{"formula": "tetradymite-type Bi2Te2Se", "sg": "R-3m", "case": "substitutional Hf impurity at the Bi site, 1 in every 14 substituted", "xc": "HSE06+D3(BJ)", "remark": "doubtful: the k-mesh, or the interpolation on it, may be too coarse", "calculated largest spacing between adjacent energy levels near the Fermi level [eV]": 0.947, "experiment": "Bi2Te2Se (R-3m): band gap = 0.3 eV (n-type)"}
{"formula": "chalcopyrite copper aluminum selenide", "case": "substitutional C impurity at the Se site, x_C = 3.12%", "xc": "DD-RSH-CAM", "calculated largest spacing between adjacent energy levels near the Fermi level [eV]": 2.031, "maximum spin magnetic moment on a single atom [Bohr magnetons]": 0.017, "experiment": "undoped CuAlSe2 (chalcopyrite, I-42d): band gap = 2.65 eV (110 K, direct)"}
{"formula": "In7GaSe6S2", "sg": "P3m1", "xc": "r2SCAN+rVV10", "calculated largest spacing between adjacent energy levels near the Fermi level [eV]": 0.863, "calculated ε(lowest unoccupied) − ε(highest occupied) [eV]": 0.863}
{"formula": "Ag2BiInS4 (silver bismuth indium sulfide)", "sg": "Pmn21", "case": "substitutional Sn impurity at the In site, 1 in every 4 substituted", "xc": "PBEsol", "remark": "doubtful: the moment doesn't fit the electron count, so bands are partly filled on this k-mesh", "calculated largest spacing between adjacent energy levels near the Fermi level [eV]": 0.502, "calculated ε(lowest unoccupied) − ε(highest occupied) [eV]": 0.000}
{"formula": "Na2ThF6 (sodium thorium fluoride)", "sg": "P-31m", "xc": "PBEsol0", "calculated largest spacing between adjacent energy levels near the Fermi level [eV]": 9.703, "calculated ε(lowest unoccupied) − ε(highest occupied) [eV]": 9.703}
{"formula": "Sr2GeO4 (strontium orthogermanate)", "sg": "P21/c", "case": "substitutional H impurity at the O site (site 3 of 4), 1 in every 16 substituted", "xc": "HSE06", "calculated largest spacing between adjacent energy levels near the Fermi level [eV]": 3.019, "calculated ε(lowest unoccupied) − ε(highest occupied) [eV]": 1.711, "total magnetic moment per cell [Bohr magnetons]": 1, "maximum spin magnetic moment on a single atom [Bohr magnetons]": 0.146}
{"formula": "BaScCuTe3 (barium scandium copper telluride)", "sg": "P21/m", "case": "substitutional Sb impurity at the Te site (next to 3 Sc), 1 in every 18 substituted", "xc": "HSE06", "calculated largest spacing between adjacent energy levels near the Fermi level [eV]": 0.749, "calculated ε(lowest unoccupied) − ε(highest occupied) [eV]": 0.000}
{"formula": "CaSnO3 (calcium metastannate)", "sg": "P21/c", "xc": "r2SCAN+D3(BJ)-ATM", "calculated largest spacing between adjacent energy levels near the Fermi level [eV]": 3.315, "calculated ε(lowest unoccupied) − ε(highest occupied) [eV]": 3.315, "experiment": "CaSnO3 (perovskite, Pnma): optical gap = 4.44 eV"}